Simulation summary

Si (elemental silicon) (space group Fd-3m), relaxed shear on the (111) plane in the [11-2] direction at a fixed hydrostatic pressure of −2 GPa, stress and strain measured from equilibrium at that pressure; DFT (r2SCAN); distance between the Si-Si neighbours that the load stretches most (at 17.5% shear strain) 2.398 Å; distance between the Si-Si neighbours that the load stretches most (at 21% shear strain) 2.406 Å; distance between the Si-Si neighbours that the load stretches most (at 24.5% shear strain) 2.414 Å; distance between the Si-Si neighbours that the load stretches most (at 28% shear strain) 2.423 Å; distance between the Si-Si neighbours that the load stretches most (at 31.5% shear strain) 2.431 Å; distance between the Si-Si neighbours that the load stretches most (at 35% shear strain) 2.440 Å
CoSi2 (cobalt disilicide) (space group Fm-3m), fluorite-type structure, in uniaxial strain normal to (111), lateral lattice held; DFT (r2SCAN); distance between the Si-Si neighbours that the load stretches most (at 0% tensile strain) 2.656 Å; distance between the Si-Si neighbours that the load stretches most (at 1.2% tensile strain) 2.680 Å; distance between the Si-Si neighbours that the load stretches most (at 3% tensile strain) 2.718 Å; distance between the Si-Si neighbours that the load stretches most (at 6% tensile strain) 2.783 Å; distance between the Si-Si neighbours that the load stretches most (at 9% tensile strain) 2.864 Å; distance between the Si-Si neighbours that the load stretches most (at 10.5% tensile strain) 2.910 Å